compound, case, functional, remark, "E^f at EF of the metal electrode, vs. Cl2 and O2 molecules [eV]"
Cl_O in an amorphous-Ta2O5 stack between TiN(001) electrodes carrying 5.2×10¹⁴ additional O per cm², "2.2 Å from the electrode's outer plane at interface 1, at a site bonded to 1 Ta + 1 Ti, 8.6×10¹³ per cm²", HSE06, one site in one model; not checked against measurements, 2.94